Calculated properties

Within DFT-PBE, TiCrS$_2$ (space group P$\bar{3}$m1) is found to have a volume of 15 Å³ per atom.

The (11-20) surface of Al2CS (space group R3m) (8.5 Å film) was studied in DFT-PBEsol, where its surface energy equals 1.2 J/m².

Within PET-OMat-S (machine-learned potential), TiVMnFe (space group P4mm) is found to have a min. optical phonon freq. at Γ (imag. as negative) of 155.0 cm⁻¹.

The (1 0 0) surface plane of AlBP$_2$ (space group C2/m) (5.9 Å slab) was studied in DFT-PBEsol, where its surface energy equals 0.7 J/m².

The (0 0 1) surface plane of BiSeCl (space group Pnma) (11.2 Å slab) was studied in HSE06@PBE, where its electron affinity (EA) equals 4.0 eV.

Tl$_3$VSe$_4$ (space group I$\bar{4}$3m) was studied in DFT (LDA) (remark: doubtful: it includes the strain energy of another functional's geometry), where its enthalpy of formation equals -0.4 eV/atom.

Within PBE+D3(BJ), a neutral sulfur-site vacancy (VS) in CuGaSSe (space group I2$_1$2$_1$2$_1$) (32-atom supercell, referenced to the pure elements) (remark: doubtful: it includes the strain energy of another functional's geometry) is found to have an energy of formation of 3.0 eV.

The (0 0 1) surface plane of C49 TiSi$_2$ (space group Cmcm) (8.8 Å slab) was studied in DFT-PBEsol, where its mean density of states in a window of roughly ±0.2 eV centred on E$_F$ equals 0.340 states/eV per atom.

Within DFT (r2SCAN), the (1 1 0) surface plane of rock-salt MgS (space group Fm$\bar{3}$m) (20.1 Å slab) is found to have an electron affinity (EA) of 2.9 eV.

The (11$\bar{2}$0) surface plane of ilmenite-type ZnGeO$_3$ (7.5 Å slab) was studied in DFT-PBEsol, where its average distance from each atom to its closest neighbor equals 1.879 Å, its extent of the slab's atomic coordinates along the surface normal equals 6.667 Å and its minimum nearest-neighbour distance equals 1.799 Å.

Within DFT-PBE, the (11$\bar{2}$0) surface plane of PtCuAl$_3$ (space group P3m1) (4.2 Å slab) is found to have a surface energy of 1.2 J/m².

Within DFT-PBEsol, In$_2$Ga$_2$AlP$_2$As$_3$ (space group Cm) is found to have a m$_e$* of 0.05 m_0.